{"compound": "amorphous SiO2 with 4.1 OH per nm²", "system": "C atom (bonded to 3 H and Al; one of 2 alike) of intact adsorbed AlHMe2, coverage 0.69 per nm²", "method": "HSE06 ΔSCF on r²SCAN+rVV10 geometries", "remark": "not checked against measurements; one small patch, and a learned potential made the glass; the surface is metastable, as it has a lower form; at best metastable, as a reacted form is lower", "core-level C 1s binding-energy shift (relative to C bonded to 3 H and Al in gaseous AlHMe2) [eV]": -1.30}